First-principles data

compound  system  functional  remark  smallest-magnitude principal value of the ³¹P hyperfine tensor [MHz]  intermediate-magnitude principal value of the ³¹P hyperfine tensor [MHz]  largest-magnitude eigenvalue of A(³¹P) [MHz]
cubic gallium phosphide  interstitial hydrogen atom neighboring a gallium-site vacancy, charge 0, spin 1, about C3v symmetry, nucleus: P with 4 Ga at 2.36 to 2.38 Å, 3.91 Å from the atom with the most spin, mean of 6 alike  HSE06  the isotropic part lacks core polarization  4.74  5.07  30.5